First-principles data

Calculations on Hg7S6Se in #160 with Stillinger-Weber (force field) yield a bulk modulus of 66 GPa.
With GGA-PBEsol, we obtain for CaCuF6 in #148 ((0001)-plane biaxial strain: -0.8%) a V/N of 13 A^3/atom.
With optPBE-vdW, we obtain for Ga3AlAs2Sb2 in #156 ((11-20)-plane biaxial strain: -2%) (remark: without LO-TO splitting) a top zone-centre optical mode of 347 1/cm.
Calculations on Cd3Zn2SeSTe3 in #8 with TM yield a directional harmonic mean hole mass ⟨1/mh*⟩⁻¹ of 0.213 m₀.